First-principles data

| Formula | System | Theory | Remark | Result |
|---|---|---|---|---|
| the reaction CHCOH* → CCOH* + H* on Ru(10-11) | - | r2SCAN+rVV10//rev-vdW-DF2 | not checked against measurements | reaction energy with each species adsorbed separately -0.29 eV |
| the reaction cyclo[CCCH2CH2CHCHCHCH2]* + O* → cyclo[CCCH2CH2CCHCHCH2]* + OH* on Rh(211) | - | RPBE//rev-vdW-DF2 | not checked against measurements | reaction energy with each species adsorbed separately 0.52 eV |
| amorphous SiO$_2$ with a surface concentration of 1.4 free –OH sites/nm² | etch step (*O)3Si(OH) + HF(g) + H2O(g) → (*O)3SiF + H2O(g) + H2O(g) (HF replacing OH, with H2O as the proton's relay), at the silicon atom originally bound to oxygen at 1.62, 1.64, 1.64 and 1.66 Å, with the 1.62 Å bond being cleaved, 1.45 nm² slab model | r2SCAN+rVV10 | not checked against measurements; one patch of a glass that a learned potential made; one site of one small amorphous model; other bonds change too; the surface is metastable, as it has a lower form | reaction energy from separated reactants to separated products -0.42 eV; reaction energy before product desorption (relative to isolated reactants) -1.30 eV; energy to remove the two co-adsorbed product molecules to the gas phase 0.88 eV |
| OH-covered a-InGaZnO$_4$ with 6.9 OH nm⁻² | reaction O-H* + O-SiH2(NHtBu)* → (O)2SiH2* + tBuNH2 (later ligand exchange; following O-H* + SiH2(NHtBu)2 → O-SiH2(NHtBu)* + tBuNH2; the grafted Si is bonded to one O of the surface), 1.16 nm² slab cell | RPBE//r2SCAN+rVV10 | not checked against measurements; may be largely strain; one patch of a glass that a learned potential made; other bonds change too | energy of reaction to the separated products 0.39 eV; ΔE$_{des}$ of the gaseous product -0.23 eV |
| Cp ligand loss from Al(N(CH$_3$)$_2$)2(Cp)* to give Al(N(CH$_3$)$_2$)2* and adsorbed Cp on the Al/Ir-terminated (110) surface of IrAl | - | RPBE//rev-vdW-DF2 | this method puts whole depositions too far uphill | reaction energy with each species adsorbed separately -0.61 eV |
| amorphous Si3N4 with 4.3 NH2 and 4.3 NH per nm² | reaction [C6H5S]* + Mo(CO)6 → [C6H5S]Mo(CO)5* + CO at a full inhibitor layer of benzenethiol (bound by PhSH + NH2* → C6H5S* + NH3; 3.4 per nm²), 1.16 nm² cell | optB88-vdW//r2SCAN+rVV10 | not checked against measurements; its edge-sharing tetrahedra may be unusually reactive; one patch of a glass that a learned potential made; the separated products may be too high; the slab has a lower form | reaction energy from the separated reactants to the separated products 1.60 eV |
| Si(100)-(2×1), with one H on each dimer atom | reaction Si-H* + MoO2Cl2 → Si-MoO2Cl* + HCl (with one of its O inserted into a bond of the surface), 1.18 nm² cell | HSE06-D3(BJ)//r2SCAN+rVV10 with a ωB97M-V cluster correction | not checked against measurements; other bonds change too | energy change of reaction from isolated reactants to adsorbed products -0.83 eV |
| surface reaction Ta(CH$_3$OH)(NH)* → Ta(NH)* + CH$_3$OH* on the N termination of ε-phase TaN(10$\bar{1}$1) | - | optB88-vdW//rev-vdW-DF2 | this method puts whole depositions too far uphill | reaction energy with each species adsorbed separately -0.18 eV |
| Si$_2$N$_2$O (amorphous) | reaction Si-N + NH3 → Si-NH2 + H-N of one molecule with one Si-N bond, representative scissile bond of 1.75 Å, attacked Si center 4-fold coordinated by N, departing N 3-fold by Si, angled 90° and 151° from that bond | r2SCAN on r2SCAN+rVV10 geometries | the same calculation in r2SCAN+rVV10 missed its lab check on reaction energies; a learned potential made the glass | Δ$_r$E relative to the infinitely separated molecule and glass, negative if exoergic 2.38 eV |
| dissociation of adsorbed N(CH$_3$)$_2$ into adsorbed CH$_3$NCH$_2$ and H on the Al/Rh-terminated RhAl(110) surface | - | optB88-vdW//rev-vdW-DF2 | not checked against measurements | reaction energy with each species adsorbed separately 0.02 eV |
| Al$_3$O$_3$N (amorphous) | reaction Al-N + H2O → Al-OH + H-N of one molecule with one Al-N bond, at one 1.88 Å bond picked for a low product, with the attacked Al bonded to 4 O and 1 N, and the leaving N to 4 Al at angles of 89°, 109° and 110° to the bond | r2SCAN on r2SCAN+rVV10 geometries | the same calculation in r2SCAN+rVV10 missed its lab check on reaction energies; a learned potential made the glass; other bonds change too; the search is unsure in glasses with a metal; the molecule splits at another bond first; the attacked bond doesn't fully break | Δ$_r$E relative to the infinitely separated molecule and glass, negative if exoergic -1.02 eV |
| BH* → B* + H* on Cu(111) | - | r2SCAN+rVV10//rev-vdW-DF2 | not checked against measurements | reaction energy with each species adsorbed separately 0.80 eV |